{"compound": "bare α-Al2O3(0001)", "system": "surface Al atom (bonded to 6 O; 0.6 Å below the adsorbate-free surface's top heavy atom) beside intact adsorbed AlEt3, coverage 0.73 per nm²", "method": "r2SCAN ΔSCF on r2SCAN+rVV10 geometries", "remark": "its lab check passed, but had no case like this; its calibration, in a metal, may not carry over; at best metastable, as a reacted form is lower", "EB(Al 2p3/2) (adsorbate-free surface E_vac = 0, calibrated to one experimental line) [eV]": 78.70}